r²SCAN predicts that the (10-10) Hf$_{2}$PdP$_{2}$ surface (P6$_{3}$/mmc, No. 194) (d$_{slab}$ = 13.5 Å) has a work function of 3.80 eV. HISS gives the (100) CaMnIrGe$_{2}$ surface (I-4m2, No. 119) (d$_{slab}$ = 8.0 Å) a work function of 3.80 eV. HSE03 predicts that the (10-10) TiNi$_{2}$ surface (P6$_{3}$/mmc, No. 194) (d$_{slab}$ = 12.2 Å) has a work function of 4.06 eV. r²SCAN gives the (100) Y$_{2}$Au$_{2}$Bi surface (P4/mbm, No. 127) (d$_{slab}$ = 7.9 Å) a work function of 3.72 eV. vdW-DF-C09 predicts that the (110) ReGaSi surface (P4/nmm, No. 129) (d$_{slab}$ = 4.5 Å) has a work function of 4.45 eV. GGA-PBEsol predicts that a thin film exposing the (100) face of HfWO$_{4}$ (~10 Å slab cut parallel to the {110} planes of the tetragonal parent structure) has a work function of 4.81 eV. LDA predicts that the (10-10) YAgAl$_{4}$Ge$_{2}$ surface (R-3m, No. 166) (d$_{slab}$ = 6.1 Å) has a work function of 4.07 eV. LDA gives the (100) K$_{2}$PtAs$_{2}$ surface (Cmcm, No. 63) (d$_{slab}$ = 9.5 Å) (remark: doubtful) a work function of 2.53 eV. r²SCAN gives the (11-20) Co$_{2}$NiAl$_{3}$ surface (P3m1, No. 156) (d$_{slab}$ = 6.7 Å) (remark: doubtful) a work function of 4.25 eV. HSE predicts that the (110) MgWRh$_{2}$ surface (P4/mmm, No. 123) (d$_{slab}$ = 4.0 Å) has a work function of 4.49 eV. v2-sregTM predicts that the (11-20) TiMoAlC surface (P6$_{3}$mc, No. 186) (d$_{slab}$ = 7.5 Å) has a work function of 3.72 eV. r²SCAN+rVV10 predicts that a neutral Zr-on-Ti antisite defect ($\mathrm{Zr_{Ti}}$) in a sheet of ZrTi$_{3}$Te$_{8}$ (supercell of 36 atoms) has a work function of 4.97 eV. r²SCAN+D3(BJ) gives an atomically thin sheet of Ti$_{2}$SbTe$_{2}$ (R-3m, No. 166) (1-layer slab) a work function of 4.80 eV. r²SCAN gives a thin film exposing the (101) face of Nb$_{5}$Al$_{3}$ (ca. 11 Å thick) a work function of 4.26 eV. GGA-PBEsol gives the (11-20) InAu$_{2}$Sb surface (P-6m2, No. 187) (d$_{slab}$ = 8.6 Å) a work function of 4.52 eV. GGA-PBEsol predicts that the (10-10) surface of LuIrAl (P-62m) (12.0 Å film) has a work function of 3.35 eV.